DFT results

Task: estimate the HSE06 (relaxed in HSE06) + transition-state theory with r2SCAN prefactors result for interstitial hydrogen in amorphous indium tungsten oxide (In:W = 14:1) (independent structural model 6 with 156 atoms) (remark: a learned potential made the glass; the activation energy is too high, to judge by measurements on In-Ga-Zn oxides; the highest saddle's energy is only estimated).
Answer: lg(D / cm² s⁻¹) at 100 °C for q = +1 -20.9, lg(D / cm² s⁻¹) at 200 °C for q = +1 -16.8, lg(D / cm² s⁻¹) at 300 °C for q = +1 -14.1 and lg(D / cm² s⁻¹) at 400 °C for q = +1 -12.3